α-cristobalite SiO₂(101) at 4.9 single silanols nm⁻² after addition of HCl (4.9 nm⁻²), one impact of a neutral 50 eV Ar atom, along the normal, aimed 0.1 Å from the highest Si atom, closest distance of the line 1.42 Å to Cl 2.3 Å above the top and 0.07 Å to H 0.8 Å above the top, with the slab at 0 K, depths taken from the host's highest atom, positive beneath, negative above by r2SCAN molecular dynamics (remark: one trajectory, not a mean) => substrate kinetic energy Ek at 27.3 fs 10.09 eV, substrate kinetic energy Ek at 33.3 fs 15.38 eV, substrate kinetic energy Ek at 79.1 fs 19.27 eV, substrate kinetic energy Ek at 199.3 fs 17.22 eV, substrate kinetic energy Ek at 354.4 fs 7.95 eV, substrate kinetic energy Ek at 501.3 fs 5.57 eV
(110) face of tungsten, initially clean, with 14.2 O per nm² added, one impact of a neutral 15 eV Ar atom, θ = 0°, impact point 0.1 Å from the topmost atom, O, trajectory 0.11 Å from O sitting 1.2 Å above the top and 1.60 Å from top-level W, T = 0 K, depth measured downward from the host's top atom, negative above it by r2SCAN molecular dynamics (remark: one trajectory, not a mean) => substrate kinetic energy Ek at 1.3 fs 0.00 eV, substrate kinetic energy Ek at 8.9 fs 0.00 eV, substrate kinetic energy Ek at 16.6 fs 0.07 eV, substrate kinetic energy Ek at 26.3 fs 2.30 eV, substrate kinetic energy Ek at 28.1 fs 3.10 eV, substrate kinetic energy Ek at 67.9 fs 8.94 eV
bare Mo(110), one impact of a neutral 50 eV Ar atom, incident along the normal, on a line that passes 0.87 Å from Mo at the top and 0.84 Å from Mo 2.1 Å below the top, slab at 0 K, depths below the host's highest atom, negative above it by r2SCAN molecular dynamics (remark: one trajectory, not a mean) => substrate kinetic energy Ek at 0.8 fs 0.00 eV, substrate kinetic energy Ek at 5 fs 0.00 eV, substrate kinetic energy Ek at 9.2 fs 0.00 eV, substrate kinetic energy Ek at 13.4 fs 0.00 eV, substrate kinetic energy Ek at 17.7 fs 0.12 eV, substrate kinetic energy Ek at 23 fs 6.50 eV
monolayer hexagonal BN (h-BN), freestanding, one impact of a neutral 25 eV H atom, 0° incidence (along the normal), aimed 0.1 Å from the top B atom, passing a top B at 0.10 Å and a top N at 1.38 Å, slab temperature 0 K, depths from the uppermost host atom, positive into the slab by r2SCAN molecular dynamics (remark: one trajectory, not a mean) => substrate kinetic energy Ek at 5.7 fs 5.77 eV, substrate kinetic energy Ek at 6.7 fs 5.38 eV, substrate kinetic energy Ek at 7.8 fs 4.86 eV, substrate kinetic energy Ek at 49.2 fs 3.87 eV, substrate kinetic energy Ek at 131.7 fs 3.16 eV
Si(100)-(2×1), with one F on each dimer atom, one impact of a neutral 5 eV Cl atom, incident along the normal, aimed at a point 0.1 Å from the highest Si atom, on a line that passes 0.59 Å from F 1.5 Å above the top and 0.10 Å from Si at the top, slab at 0 K, depths below the host's highest atom, negative above it by r2SCAN molecular dynamics (remark: one trajectory, not a mean) => substrate kinetic energy Ek at 90.1 fs 2.82 eV, substrate kinetic energy Ek at 118 fs 3.58 eV, substrate kinetic energy Ek at 197.8 fs 2.31 eV, substrate kinetic energy Ek at 239.4 fs 3.41 eV, substrate kinetic energy Ek at 279.4 fs 3.98 eV, substrate kinetic energy Ek at 360.5 fs 3.06 eV
chlorine-terminated Si₀.₅Ge₀.₅ (100) in the 2×1 reconstruction with singly capped dimer atoms, one impact of a neutral 50 eV Ar atom, θ = 0°, impact point 0.1 Å from the topmost atom, Cl, trajectory 0.10 Å from Cl sitting 2.0 Å above the top and 0.75 Å from top-level Ge, T = 0 K, depth measured downward from the host's top atom, negative above it by r2SCAN molecular dynamics (remark: one trajectory, not a mean) => substrate kinetic energy Ek at 46.7 fs 43.27 eV, substrate kinetic energy Ek at 71 fs 30.17 eV, substrate kinetic energy Ek at 94.2 fs 30.00 eV, substrate kinetic energy Ek at 117.7 fs 19.55 eV, substrate kinetic energy Ek at 141 fs 16.62 eV, substrate kinetic energy Ek at 183 fs 10.34 eV
rearranged form of amorphous Si3N4 with NH2 and NH, one impact of a neutral 25 eV Cl atom, incident along the normal, on a line that passes 1.12 Å from N 4.2 Å below the top and 0.41 Å from Si 5.2 Å below the top, slab at 0 K, depths below the host's highest atom, negative above it by r2SCAN molecular dynamics (remark: one trajectory, not a mean; a learned potential made the glass) => substrate kinetic energy Ek at 524.3 fs 3.37 eV
(111) face of copper, initially clean, with 9.1 Cl per nm² added, one impact of a neutral 25 eV Ar atom, incident along the surface normal, impact point 0.1 Å from the centre of the widest gap among the topmost atoms, path 0.09 Å from Cu at 0.5 Å below the top and 1.39 Å from Cu at 2.5 Å below the top, substrate at 0 K, depths relative to the highest host atom, positive downward by r2SCAN molecular dynamics (remark: the total energy wasn't well conserved; one trajectory, not a mean) => substrate kinetic energy Ek at 516.5 fs 4.33 eV
fluorinated monoclinic HfO2(-111), with 18.3 F per nm², after 4.6 exchanges per nm² of O for 2 F, one impact of a neutral 50 eV Ar atom, incident along the normal, aimed at a point 0.1 Å from the highest Hf atom, on a line that passes 1.35 Å from F 1.2 Å above the top and 1.67 Å from F 1.0 Å above the top, slab at 0 K, depths below the host's highest atom, negative above it by r2SCAN molecular dynamics (remark: one trajectory, not a mean) => substrate kinetic energy Ek at 28.7 fs 26.02 eV, substrate kinetic energy Ek at 36 fs 24.67 eV, substrate kinetic energy Ek at 43.1 fs 21.88 eV, substrate kinetic energy Ek at 50.1 fs 20.79 eV, substrate kinetic energy Ek at 90.5 fs 18.26 eV, substrate kinetic energy Ek at 299.6 fs 10.97 eV